F-covered cubic TaN(100) at a coverage of 7.8 F atoms/nm², starting from the clean surface (surface unit cell of 0.77 nm²) was studied in r2SCAN+rVV10 (remark: from a provisional projection; r2SCAN+rVV10's magnetism here may be an artefact; the starting surface has a lower form), where its mean F-Ta ICOHP for added F bonded to 1 Ta equals -7.21 eV and its average F–Ta ICOBI of added F atoms coordinated to 1 Ta equals 0.83.